DFT results

r2SCAN+rVV10 gives C$_{22}$H$_{16}$Cl$_4$CuS$_{18}$ (space group P-1) a mean Bader charge (Cu) of 0.96 e, a mean Bader charge (C) of -0.27 e, a mean Bader charge (H) of 0.11 e, a mean Bader charge (S) of 0.32 e and a mean Bader charge (Cl) of -0.64 e.
r²SCAN gives LaY$_3$ (space group Cmcm) a mean Bader charge (La) of 0.00 e and a mean Bader charge (Y) of 0.06 e.
r²SCAN predicts that Ta$_2$Pd$_3$S$_8$ (space group Pbam) has a mean Bader charge (Pd) of 0.31 e, a mean Bader charge (Ta) of 2.06 e and a mean Bader charge (S) of -0.63 e.
r²SCAN gives Pd$_6$SnB$_2$ (space group C2/m) a mean Bader charge (Pd) of -0.20 e, a mean Bader charge (Sn) of 0.67 e and a mean Bader charge (B) of 0.27 e.